gaseous ScCl3(AsH3)⁺, doublet, cation of: (arsine)trichloroscandium by ωB97X-D3(BJ) => centre-to-ligand Sc–Cl distance 2.273 Å, internuclear separation R(Sc–As) 2.933 Å, smallest As–Sc–Cl valence angle 69 degrees, largest As–Sc–Cl bond angle 70 degrees, smallest angle between two Sc–Cl bonds at the same Sc atom 108 degrees, ∠(Cl–Sc–Cl)_max 109 degrees